DFT results

With r²SCAN on HSE06 geometries, we obtain for the Ni(i)–Se(Si) complex in silicon-I (charge +1, spin 1/2, about Cs symmetry, nucleus: Si with 4 Si at 2.35 to 2.36 Å, 7.89 Å from the atom with the most spin, mean of 2 alike) (remark: probably depends on the cell's size; the isotropic part lacks core polarization) an isotropic HFCC of ²⁹Si of -11.9 MHz and an axial component b of the ²⁹Si hyperfine tensor (A∥ = a + 2b) of -0.98 MHz. Calculations on N trapped at a vacancy of Ni in Ni2Al3 [P-3m1] (N next to 4 Al) with r²SCAN+rVV10 on rescaled r²SCAN geometries (remark: not checked against measurements; the lowest interstitial has a host atom off its site, which may take a high barrier to reach; in the undisturbed crystal it would dissolve less, bind to vacancies more strongly and perhaps move faster) yield a ZPE-uncorrected E_bind(N_i–vacancy) with attraction taken as positive of 1.23 eV and a N–vacancy binding energy (relative to interstitial N, positive for attraction, with r2SCAN ZPE correction) of 1.23 eV. With transition-state theory on rev-vdW-DF2//r²SCAN+rVV10, we obtain for the etch step *OH + *OH → *O + H2O(g) (H2O forming from OH and a neighbouring OH; once the site has reacted with 2 HBr) on clean bixbyite-type In2O3(111) (1.78 nm² cell) (remark: not checked against measurements; the initial surface may have a lower form; the products lie above the transition state) a lg(k/s⁻¹) for surmounting the energy barrier at 25 °C of -9.0, a lg(k/s⁻¹) for surmounting the energy barrier at 250 °C of 0.4 and a lg(k/s⁻¹) for surmounting the energy barrier at 600 °C of 5.4. Calculations on the Va(Ga)–Sn(Ga) complex in zinc-blende gallium(III) arsenide (charge -1, spin 1/2, about C1 symmetry, nucleus: As with 3 Ga at 2.45 to 2.46 Å, with the most spin) with PBEsol on HSE06 geometries (remark: probably depends on the cell's size; sensitive to the k-mesh; the isotropic part lacks core polarization; in a test radical the isotropic part was over 25% off the all-electron value) yield a Fermi contact hyperfine constant of ⁷⁵As of 270 MHz and an axial component T of the As-75 hyperfine tensor (A∥ = a_iso + 2T) of 95.3 MHz. Calculations on a gain peak (mostly the C-O stretch of O bonded to C and Rh) in the infrared difference spectrum (after less before, reacting groups only, field normal to the surface, 20 cm-1 line width) of the step CoCp(CO)2 → Co(C5H5)(CO)* + CO* on Rh(111) with no preadsorbed species (1.0 nm² cell) with r²SCAN+rVV10 (remark: not checked against measurements; the product may have lower forms) yield an IR band strength gained per cell, quoted for a single line with the same peak height of 16 km/mol. With HSE06 on r²SCAN+rVV10 geometries, we obtain for Zn/Sn co-substituted GaN in the layered hexagonal phase, kept flat, with cation-site fractions of 25% and 25%, respectively (stress-free, one quasi-random Ga24Zn12Sn12N48 cell) (remark: not checked against measurements) a ΔE vs. wurtzite (B4) of 354.5 meV per formula unit. With DD-r²SCAN, we obtain for Mg on Si's site next to interstitial Li in α-quartz SiO2 [P3221] (net spin 1 μB at charge +2 and 2 μB at charge +1, in a metastable form at charge +1) (remark: it has rearranged away from the named sites; the same atoms are lower as another defect; a lower electronic state was found; one vibration describes it poorly; the carrier changes its orbital on the way; from an extrapolated curve; such barriers missed their lab check, and real ones can be far lower) a height of the crossing point above the initial-state minimum in the configuration coordinate diagram, electron capture at q = +2 of 0.66 eV and a ΔE_b for hole capture, q = +1 (classical, from potential energy curves along the configuration coordinate) of 1.17 eV. Calculations on an O atom (bonded to 2 In and 2 Zn; 3.02 Å from the defect) at interstitial H (charge -1; as H on metal; nearest metals Zn at 1.7 Å, In at 1.9 Å, In at 2.8 Å, Zn at 2.8 Å and Zn at 2.9 Å) in amorphous In-Zn-O with In:Zn = 1:5 with DFT (r2SCAN) (remark: such values missed their lab check; a learned potential made the glass; usually not the lowest form at this charge) yield a C_Q(¹⁷O) of 2.13 MHz and a quadrupole asymmetry parameter η of 0.78. Calculations on the reaction Ti(CH3)2Cp2* → Ti(CH3)Cp2* + CH3* on Si-terminated C54-TiSi2(111) precovered with 7.7 CH3 per nm² (1.82 nm² cell) with optB88-vdW//rev-vdW-DF2 (remark: the same calculation in rev-vdW-DF2 missed its lab check on clean surfaces' barriers; the surface itself rearranges) yield an activation energy from the adsorbed reactant of 1.19 eV, an E_a,app (from the gas-phase reactant) of 0.38 eV and a transition-state energy relative to that on the clean surface, both referenced to the gas phase of 1.00 eV. Calculations on OH⁻-induced Si–Si cleavage of Si(SiH3)(OH)2-SiH3 in water (cluster model for Si) (1 further explicit water, etchant at 1 mol/L, associative path) with ωB97M-V/C-PCM//B3LYP-D4 (remark: this method missed its lab check; with so few waters the separated reactants lie too high, so the etchant seems too reactive) yield a Gibbs energy ΔG of the post-reactive complex relative to the reactants at infinite separation (25 °C) of -147.9 kJ/mol. Calculations on an O atom (bonded to 3 In and 1 Zn; 3.93 Å from the defect) at interstitial H (charge +1; as a hydroxyl; nearest metals In at 2.6 Å, Ga at 2.7 Å, In at 2.7 Å, In at 2.8 Å and In at 2.8 Å) in amorphous In-Ga-Zn oxide (In:Ga:Zn = 3:1:1) with DFT (r2SCAN) (remark: such values missed their lab check; a learned potential made the glass) yield a C_Q(¹⁷O) of -1.35 MHz and a quadrupole asymmetry parameter η of 0.28. Calculations on ZnCl2* on W(110) with detailed balance with unit sticking on RPBE//rev-vdW-DF2 (remark: the same calculation in rev-vdW-DF2 missed its lab check on binding energies; some starts fell apart, so it may be short-lived) yield a log10 of the desorption rate constant in s⁻¹ at 200 °C of 3.0, a log10 of the desorption rate constant in s⁻¹ at 300 °C of 5.1 and a log10 of the desorption rate constant in s⁻¹ at 400 °C of 6.5.